r²SCAN predicts that an In atom (neighbours O at 2.07, 2.07, 2.11, 2.12 and 2.32 Å; nearest metal Zn at 2.96 Å; 5.73 Å from the defect) at an O vacancy holding one H (charge 0; as H on metal; the missing O was bonded to 2 In and 2 Zn; nearest metals In at 2.1 Å, Zn at 2.4 Å, In at 2.4 Å, Zn at 2.6 Å and Ga at 4.1 Å) in amorphous InGaZnO4 of low density (5.24 g/cm³) (remark: not checked against measurements; a learned potential made the glass; this method's Ga and In couplings were 30 to 70% too small in two measured radicals; the isotropic part lacks core polarization; this form is never the stable one in HSE06) has a ¹¹⁵In isotropic hyperfine coupling constant of 90.8 MHz, a ¹¹⁵In HFCC (smallest-magnitude principal component) of 88.2 MHz, a principal hyperfine parameter Aii of ¹¹⁵In (second largest in magnitude) of 88.7 MHz and a principal value of A(¹¹⁵In) with the largest magnitude of 95.6 MHz.